First-principles data

Al on Ga's site near the interface of amorphous Al2O3 on amorphous InGaZnO4, 1.1 Å into the amorphous InGaZnO4 from interface 1, at a site bonded to 4 O; TASK (remark: one site in one model; shallow levels aren't counted); stable charge across the gap of amorphous InGaZnO4 0.00 e
Ge on Si's site near the interface of amorphous SiO2 on amorphous InGaZnO4, 0.2 Å into the amorphous SiO2 from interface 2, at a site bonded to 4 O; HSE06 (remark: one site in one model; shallow levels aren't counted); stable charge across the gap of amorphous InGaZnO4 0.00 e
Hf on Ga's site near the interface of amorphous HfO2 on amorphous InGaZnO4, 1.1 Å into the amorphous InGaZnO4 from interface 1, at a site bonded to 5 O; HISS (remark: one site in one model; shallow levels aren't counted); stable charge across the gap of amorphous InGaZnO4 1 e